Relaxed structures from a DFT study of interstitial H in amorphous In-Ga-Zn oxide (In:Ga:Zn = 2:2:1)

They can include metastable forms and reference structures, such as a clean host or a free molecule. Learned potentials proposed many of the starting structures, and made any amorphous part.

A periodic cell (Ga28HIn28O98Zn14, charge +1), relaxed in r2SCAN:
169
Lattice="12.9176 0 0 0 12.9176 0 0 0 12.9176" pbc="T T T"
O 7.665 7.917 0.046
O 4.757 0.977 0.169
O 0.754 11.319 0.304
Ga 8.481 11.578 0.259
Ga 9.18 3.486 0.434
Ga 1.401 6.792 0.442
O 1.393 2.565 0.46
O 4.005 3.863 0.541
In 1.078 0.443 0.578
In 4.409 5.945 0.687
In 9.161 6.585 0.769
O 1.935 8.513 0.822
In 12.244 3.951 0.929
Ga 11.753 11.069 0.919
O 10.729 2.392 1.024
O 12.597 6.255 1.125
O 9.882 10.751 1.14
O 7.53 12.896 1.125
O 11.894 0.087 1.158
Ga 3.714 9.39 1.315
O 10.19 4.822 1.444
O 4.707 11.184 1.428
O 7.689 2.81 1.487
O 4.888 7.872 1.517
Ga 6.694 8.043 1.625
Zn 4.085 0.186 1.825
O 2.382 5.79 1.826
In 2.451 3.633 2.019
O 7.543 6.468 2.264
O 10.22 7.689 2.31
O 2.233 0.373 2.354
Zn 1.131 9.298 2.448
Zn 9.336 9.405 2.391
O 12.374 10.229 2.493
O 0.41 3.835 2.637
O 7.362 9.459 2.559
In 6.937 4.326 2.731
O 5.061 5.163 2.752
Ga 11.822 6.915 2.755
In 7.512 1.066 2.926
O 2.899 9.868 2.895
In 11.384 1.238 2.966
In 6.1 11.117 2.971
O 5.468 0.398 3.156
Zn 10.102 4.521 3.338
O 9.472 0.602 3.38
O 0.352 7.759 3.668
O 3.203 2.607 3.771
Ga 1.984 1.186 3.975
O 10.946 2.975 4.005
In 1.763 6.207 3.963
O 9.9 10.413 3.986
O 11.594 5.625 4.096
Zn 8.153 6.813 4.125
O 6.823 2.659 4.194
O 8.395 4.806 4.194
O 3.462 7.346 4.191
Ga 11.802 10.652 4.152
O 0.234 1.726 4.326
Ga 4.886 6.224 4.251
O 7.516 11.951 4.274
Zn 5.036 1.803 4.383
Ga 12.622 3.725 4.435
Ga 9.35 12.135 4.517
O 11.781 12.454 4.551
O 6.295 7.317 4.701
In 3.518 9.358 4.813
O 5.176 10.555 4.776
O 1.397 4.43 4.99
O 9.446 7.364 5.357
O 1.909 0.298 5.631
O 1.649 9.862 5.553
Zn 3.167 3.58 5.669
O 4.483 5.111 5.714
O 11.738 9.654 5.686
Ga 12.892 0.426 5.846
In 8.175 3.422 5.776
In 9.505 9.327 5.774
Zn 10.656 5.868 5.927
In 0.272 8.21 6.02
In 6.528 11.416 6.109
O 4.405 1.91 6.169
O 1.665 6.677 6.249
O 9.453 11.717 6.301
O 11.958 4.148 6.352
Ga 6.225 7.986 6.403
O 9.511 2.02 6.536
O 6.929 0.508 6.593
O 7.438 9.388 6.627
O 4.472 8.546 6.891
O 9.297 4.817 6.995
O 6.529 3.592 7.155
O 11.842 6.937 7.211
Ga 1.368 10.625 7.223
O 12.902 11.855 7.224
In 3.225 0.533 7.274
O 12.244 1.472 7.258
Ga 10.964 2.886 7.304
In 0.752 4.96 7.28
Ga 5.47 5.093 7.286
O 6.781 6.451 7.336
Ga 5.956 1.862 7.449
Zn 11.083 11.15 7.389
O 2.38 3.586 7.463
In 8.849 0.358 7.676
In 3.097 7.146 7.762
O 10.085 9.508 7.827
O 5.612 11.226 7.944
O 1.151 8.923 7.976
O 2.805 11.458 7.974
Ga 8.29 5.716 8.24
Ga 10.699 7.818 8.33
O 4.514 5.842 8.649
O 4.75 1.112 8.651
In 8.077 9.393 8.723
O 9.011 7.306 8.789
In 4.219 10.079 8.812
O 10.605 12.473 8.847
O 7.556 1.513 8.933
O 8.032 11.532 8.91
O 1.881 1.014 8.955
O 1.639 6.162 8.962
In 12.56 0.332 9.055
Ga 1.977 2.898 9.102
O 10.46 3.077 9.113
O 0.291 3.699 9.157
In 6.229 12.682 9.362
O 7.764 4.674 9.695
In 0.659 7.817 9.728
O 3.704 8.279 9.714
Zn 8.62 2.849 9.854
O 11.594 8.25 9.873
Zn 5.313 7.037 10.044
O 6.521 8.703 10.019
O 0.751 11.75 10.134
Zn 9.445 11.661 10.207
Ga 2.463 12.534 10.191
Ga 11.872 3.229 10.304
O 4.073 11.605 10.37
O 2.795 3.558 10.596
Zn 2.217 5.382 10.737
O 9.07 9.631 10.746
O 12.115 1.449 10.866
O 1.501 9.203 10.992
Ga 10.635 8.871 11.35
O 6.543 12.834 11.335
Ga 6.989 4.904 11.358
O 0.669 6.458 11.543
Ga 3.092 8.484 11.539
Ga 7.43 9.073 11.601
Ga 0.527 10.613 11.567
O 5.679 6.111 11.712
O 2.356 0.495 11.799
O 6.054 3.28 11.769
O 11.62 4.193 11.846
O 8.88 2.293 11.854
O 9.581 12.361 11.918
Zn 11.773 6.119 11.957
O 3.06 6.685 12.101
O 11.721 10.145 12.089
In 3.314 2.315 12.183
O 10.367 7.297 12.162
In 10.685 1.072 12.343
In 5.135 11.608 12.297
O 4.151 9.639 12.408
H 5.404 3.578 12.451
In 6.872 1.492 12.621
O 8.297 4.961 12.617
O 7.049 10.555 12.584

A periodic cell (Ga28HIn28O98Zn14, charge +1), relaxed in HSE06:
169
Lattice="12.9176 0 0 0 12.9176 0 0 0 12.9176" pbc="T T T"
O 7.693 7.94 0.067
O 4.748 1.016 0.173
Ga 8.496 11.603 0.244
O 0.726 11.345 0.289
Ga 9.157 3.485 0.432
Ga 1.4 6.8 0.447
O 1.412 2.553 0.506
O 3.989 3.889 0.548
In 1.079 0.446 0.627
In 4.405 5.951 0.683
In 9.169 6.585 0.765
O 1.937 8.518 0.822
Ga 11.753 11.084 0.924
O 10.705 2.395 1.007
In 12.203 3.96 0.952
O 7.568 0.035 1.079
O 12.598 6.256 1.125
O 9.882 10.781 1.147
O 11.899 0.108 1.183
Ga 3.721 9.372 1.316
O 10.177 4.818 1.445
O 4.734 11.177 1.422
O 7.676 2.838 1.495
O 4.9 7.861 1.506
Ga 6.703 8.034 1.632
Zn 4.107 0.182 1.813
O 2.377 5.802 1.833
In 2.439 3.657 2.026
O 7.554 6.461 2.261
O 10.227 7.701 2.285
O 2.254 0.347 2.372
Zn 9.327 9.417 2.383
Zn 1.136 9.305 2.456
O 12.381 10.251 2.498
O 0.402 3.862 2.627
O 7.343 9.465 2.556
In 6.936 4.33 2.747
Ga 11.812 6.913 2.75
O 5.077 5.169 2.759
In 7.51 1.085 2.888
O 2.922 9.843 2.897
In 11.358 1.209 2.986
In 6.067 11.097 3.011
O 5.495 0.392 3.146
Zn 10.093 4.511 3.341
O 9.438 0.585 3.402
O 0.343 7.748 3.664
O 3.196 2.611 3.758
Ga 1.983 1.19 3.969
O 10.955 2.963 3.981
In 1.748 6.215 3.96
O 9.893 10.409 3.995
O 11.576 5.622 4.087
Zn 8.135 6.801 4.137
O 6.835 2.647 4.195
O 8.387 4.794 4.203
O 3.452 7.323 4.205
Ga 11.79 10.666 4.153
O 0.239 1.736 4.314
Ga 4.879 6.212 4.263
O 7.475 11.895 4.318
Zn 5.039 1.806 4.366
Ga 12.624 3.723 4.421
Ga 9.289 12.109 4.52
O 11.805 12.466 4.54
O 6.285 7.304 4.711
In 3.507 9.328 4.82
O 5.133 10.556 4.806
O 1.395 4.443 4.975
O 9.449 7.377 5.332
O 1.639 9.83 5.531
O 1.905 0.326 5.632
Zn 3.164 3.581 5.667
O 4.492 5.098 5.725
O 11.74 9.66 5.679
Ga 12.897 0.44 5.839
In 8.171 3.428 5.788
In 9.515 9.32 5.78
Zn 10.65 5.879 5.924
In 0.265 8.21 6.032
In 6.489 11.364 6.149
O 4.402 1.889 6.159
O 1.652 6.677 6.268
O 9.475 11.729 6.297
O 11.969 4.145 6.351
Ga 6.221 7.968 6.413
O 9.501 2.032 6.549
O 6.912 0.436 6.642
O 7.444 9.364 6.628
O 4.463 8.508 6.872
O 9.287 4.824 6.989
O 6.518 3.563 7.149
O 11.827 6.955 7.198
Ga 1.371 10.629 7.18
O 0.001 11.865 7.21
In 3.211 0.535 7.272
O 12.243 1.472 7.257
Ga 10.968 2.89 7.303
In 0.757 4.957 7.274
Ga 5.478 5.078 7.294
O 6.783 6.431 7.333
Ga 5.945 1.833 7.424
Zn 11.098 11.148 7.371
O 2.374 3.587 7.465
In 8.866 0.348 7.668
In 3.11 7.126 7.759
O 10.081 9.511 7.823
O 2.851 11.437 7.856
O 1.125 8.951 7.971
O 5.693 11.1 8.038
Ga 8.298 5.723 8.244
Ga 10.697 7.828 8.332
O 4.769 1.048 8.621
O 4.524 5.843 8.647
In 8.066 9.408 8.723
O 9.014 7.313 8.776
In 4.16 10.106 8.835
O 10.629 12.469 8.831
O 7.586 1.496 8.925
O 8.081 11.535 8.917
In 12.56 0.334 9.044
O 1.897 1.019 8.964
O 1.639 6.181 8.96
Ga 1.976 2.908 9.107
O 10.468 3.106 9.107
O 0.297 3.708 9.155
In 6.285 12.67 9.333
O 7.759 4.682 9.693
In 0.672 7.839 9.717
O 3.705 8.293 9.716
Zn 8.623 2.856 9.842
O 11.607 8.23 9.869
O 6.571 8.671 10.039
Zn 5.323 7.05 10.052
O 0.749 11.773 10.138
Zn 9.508 11.636 10.202
Ga 11.877 3.237 10.298
Ga 2.439 12.581 10.25
O 3.988 11.586 10.393
O 2.781 3.557 10.609
Zn 2.213 5.395 10.737
O 9.101 9.623 10.739
O 12.087 1.454 10.842
O 1.498 9.218 10.99
Ga 10.655 8.854 11.348
O 6.463 12.843 11.312
Ga 6.996 4.912 11.361
O 0.682 6.487 11.545
Ga 3.082 8.49 11.543
Ga 7.471 9.073 11.605
Ga 0.514 10.624 11.561
O 5.686 6.112 11.721
O 2.327 0.532 11.839
O 6.059 3.297 11.782
O 8.858 2.295 11.851
O 11.665 4.188 11.851
O 9.602 12.375 11.906
Zn 11.793 6.114 11.958
O 3.065 6.696 12.107
O 11.72 10.142 12.088
In 3.291 2.339 12.217
O 10.378 7.287 12.16
In 10.675 1.094 12.331
In 5.136 11.574 12.284
H 5.399 3.59 12.447
O 4.15 9.632 12.415
O 7.078 10.579 12.545
In 6.846 1.491 12.588
O 8.319 4.972 12.598
